Q: What does r2SCAN give for a (010)-oriented CaSr2As4 surface (Fdd2) (remark: on (010), N next to Ca and Sr, H to As and Ca)?
A: The energy barrier for dissociating gaseous NH3 on the surface (r²SCAN) is 0.13 eV, the r2SCAN NH3* dissociation barrier is 0.96 eV and the r2SCAN TS energy for NH3 dissociation relative to the gas-phase molecule and clean surface is 0.13 eV.

Task: estimate the r2SCAN result for the (001) surface of Y5GaTe4 (I4/m) (remark: on (001), with the saddle 0.05 eV below the gas).
Answer: energy barrier for dissociating gaseous NH3 on the surface (r²SCAN) 0.00 eV

Task: estimate the r2SCAN result for a (110)-oriented Ba4GeO3 surface (Cmcm) (remark: on (110), with the saddle 0.40 eV below the gas).
Answer: energy barrier for dissociating gaseous NH3 on the surface (r²SCAN) 0.00 eV

Q: What does r2SCAN give for a (100)-oriented Ba4As2Te surface (I-42d) (remark: on (100), N next to Ba, H to As and Ba)?
A: The energy barrier for dissociating gaseous NH3 on the surface (r²SCAN) is 0.03 eV, the r2SCAN NH3* dissociation barrier is 0.78 eV, the r2SCAN TS energy for NH3 dissociation relative to the gas-phase molecule and clean surface is 0.03 eV and the r2SCAN dissociative adsorption energy of NH3 (adjacent fragments) is -0.35 eV.

Task: estimate the r2SCAN result for a (01-18)-oriented ordered Hf0.25Ti0.75C surface (R-3m) (remark: on (01−18), with the saddle 0.04 eV below the gas).
Answer: energy barrier for dissociating gaseous NH3 on the surface (r²SCAN) 0.00 eV

Q: What does r2SCAN give for a (010)-oriented TiHfBC surface (Cmcm) (remark: on the Ti side of (010), with the saddle 0.25 eV below the gas)?
A: The energy barrier for dissociating gaseous NH3 on the surface (r²SCAN) is 0.00 eV.

Task: estimate the r2SCAN result for a (01-18)-oriented Th4Si3Bi surface (R-3m) (remark: on (01−18), with the saddle 0.13 eV below the gas).
Answer: energy barrier for dissociating gaseous NH3 on the surface (r²SCAN) 0.00 eV

Task: estimate the r2SCAN result for a (111)-oriented antifluorite Mg2Ge surface (Fm-3m) (remark: on (111), N next to Mg, H to Ge).
Answer: energy barrier for dissociating gaseous NH3 on the surface (r²SCAN) 0.48 eV, r2SCAN NH3* dissociation barrier 1.41 eV, r2SCAN TS energy for NH3 dissociation relative to the gas-phase molecule and clean surface 0.48 eV and r2SCAN dissociative adsorption energy of NH3 (adjacent fragments) 0.47 eV

Task: estimate the r2SCAN result for a (111)-oriented Sn3Ti surface (P42/mnm) (remark: on (111), with the saddle 0.26 eV below the gas).
Answer: energy barrier for dissociating gaseous NH3 on the surface (r²SCAN) 0.00 eV

Task: estimate the r2SCAN result for the (101) surface of YGeO (P4/nmm) (remark: on (101), N next to Y, H to O).
Answer: energy barrier for dissociating gaseous NH3 on the surface (r²SCAN) 0.37 eV, r2SCAN NH3* dissociation barrier 1.24 eV and r2SCAN TS energy for NH3 dissociation relative to the gas-phase molecule and clean surface 0.37 eV

Task: estimate the r2SCAN result for a (100)-oriented NaCl-type BaO surface (remark: on (100), with the saddle 0.33 eV below the gas).
Answer: energy barrier for dissociating gaseous NH3 on the surface (r²SCAN) 0.00 eV

Q: What does r2SCAN give for a (001)-oriented Th4N5H surface (P2/m) (remark: on (001), with the saddle 0.38 eV below the gas)?
A: The energy barrier for dissociating gaseous NH3 on the surface (r²SCAN) is 0.00 eV.